Simulation summary

| compound | space group | theory | calculated density [g/cc] | cohesive energy [eV per atom] |
|---|---|---|---|---|
| Ba3FeNb32O56 | P1 | r2SCAN | 6.25 | 6.79 |